compound, symmetry, system, theory, remark, result
wurtzite GaN, P63mc, "Sc on Ga's site next to interstitial N, net spin 1 μB at charge 0 and 0 μB at charge -1", HSE06, such values missed their lab check, FWHM at 0 K of the luminescence from hole capture by a centre of charge -1 0.42 eV
rutile germanium dioxide, -, "substitutional cadmium on the germanium site, net spin 1 μB at charge -1 and 0 μB at charge -2", DD-r2SCAN, such values missed their lab check, luminescence band width at 0 K for capture of an electron by the defect with charge -1 0.60 eV; FWHM at 0 K of the luminescence from hole capture by a centre of charge -2 0.55 eV
wurtzite AlN, P63mc, "Re on Al's site, net spin 0 μB at charge 0 and 1 μB at charge -1, in a metastable form at charge -1", HISS, such values missed their lab check, luminescence band width at 0 K for capture of an electron by the defect with charge 0 0.51 eV; FWHM at 0 K of the luminescence from hole capture by a centre of charge -1 0.55 eV
beta-gallium oxide, -, "substitutional cobalt on the gallium site, on the Ga site with 6 O neighbours at a mean 2.00 Å, net spin 2 μB at charge 0 and 3 μB at charge -1, in a metastable form at charge 0", r2SCAN, a lower electronic state was found; the host also self-traps holes; such values missed their lab check, FWHM at 0 K of the luminescence from hole capture by a centre of charge -1 0.51 eV
4H-silicon carbide, No. 186, "complex formed by fluorine at an interstitial site and substitutional chlorine on the carbon site, on the hexagonal site of C, net spin 1 μB at charge +1 and 0 μB at charge 0", HSE06, such values missed their lab check, FWHM at 0 K of the luminescence from hole capture by a centre of charge 0 0.44 eV
HfZrO4 (HZO), No. 7, "nitrogen at an interstitial site, net spin 1 μB at charge -2 and 0 μB at charge -3", DD-r2SCAN, one charge is never the lowest (negative U); the same atoms are lower as another defect; such values missed their lab check, luminescence band width at 0 K for capture of an electron by the defect with charge -2 0.60 eV
rhombohedral perovskite lanthanum aluminate, -, "substitutional vanadium on the aluminum site, net spin 1 μB at charge +1 and 2 μB at charge 0", r2SCAN, such values missed their lab check, FWHM at 0 K of the luminescence from hole capture by a centre of charge 0 0.46 eV
monoclinic hafnium oxide, No. 14, "complex formed by an oxygen vacancy and a hafnium vacancy, on the O site with 3 Hf neighbours at a mean 2.08 Å, net spin 1 μB at charge -1 and 0 μB at charge -2", HSE06, one charge is never the lowest (negative U); such values missed their lab check, luminescence band width at 0 K for capture of an electron by the defect with charge -1 0.59 eV
cubic diamond (carbon), -, "complex formed by hydrogen at an interstitial site and a substitutional silicon impurity, net spin 1 μB at charge 0 and 0 μB at charge -1, in a metastable form at charge 0", DD-r2SCAN, the pair isn't bound at some charges; such values missed their lab check, luminescence band width at 0 K for capture of an electron by the defect with charge 0 0.40 eV; FWHM at 0 K of the luminescence from hole capture by a centre of charge -1 0.44 eV
diamond cubic silicon, -, "complex formed by a substitutional nitrogen impurity and a substitutional gold impurity, net spin 1 μB at charge +1 and 2 μB at charge 0", HSE06, the spin is unsure; such values missed their lab check, luminescence band width at 0 K for capture of an electron by the defect with charge +1 0.11 eV
monoclinic zirconia, No. 14, "substitutional chlorine on the oxygen site, on the O site with 3 Zr neighbours at a mean 2.09 Å, net spin 1 μB at charge 0 and 0 μB at charge -1", HISS, a lower electronic state was found; the host also self-traps holes; such values missed their lab check, FWHM at 0 K of the luminescence from hole capture by a centre of charge -1 0.49 eV
alpha-alumina, No. 167, "substitutional tungsten on the aluminum site, net spin 0 μB at charge +3 and 1 μB at charge +2", HISS, a lower state was found; such values missed their lab check, FWHM at 0 K of the luminescence from hole capture by a centre of charge +2 0.76 eV
sphalerite-type cadmium telluride, -, "substitutional lead on the cadmium site, net spin 1 μB at charge +1 and 0 μB at charge 0", HSE06, such values missed their lab check, luminescence band width at 0 K for capture of an electron by the defect with charge +1 0.13 eV; FWHM at 0 K of the luminescence from hole capture by a centre of charge 0 0.12 eV
MgO, Fm-3m, "Ag on Mg's site, net spin 1 μB at charge +2 and 2 μB at charge +1", HSE06, such values missed their lab check, luminescence band width at 0 K for capture of an electron by the defect with charge +2 0.75 eV
zinc-blende SiGe, -, "complex formed by a germanium vacancy and a germanium vacancy, an ordered alloy, net spin 1 μB at charge -1 and 0 μB at charge -2", HISS, the same atoms are lower as another defect; such values missed their lab check, FWHM at 0 K of the luminescence from hole capture by a centre of charge -2 0.06 eV
beta-silicon nitride, No. 176, "complex formed by a nitrogen vacancy and substitutional oxygen on the nitrogen site, on the N site with 3 Si neighbours at a mean 1.73 Å and the N site with 3 Si neighbours at a mean 1.74 Å, net spin 0 μB at charge 0 and 1 μB at charge -1, in a metastable form at charge 0", HISS, such values missed their lab check, luminescence band width at 0 K for capture of an electron by the defect with charge 0 0.60 eV; FWHM at 0 K of the luminescence from hole capture by a centre of charge -1 0.52 eV